Calculations on the band of the antisymmetric Hf-Cl stretch of Cl bonded to Hf (one mode per cell) at the reacting site before the step O-HfCl3* + H2Se → O-HfCl2(SeH)* + HCl (earlier: HfCl4 binds at O-H and loses Cl as HCl) on hydroxylated α-cristobalite SiO2(101) (single silanols, 4.9 OH/nm²) (1.6 nm² cell) with PBEsol (remark: not checked against measurements; less sure, as it couples to atoms that were held) yield an infrared intensity (per cell, field normal to the surface) of 5.2 km/mol.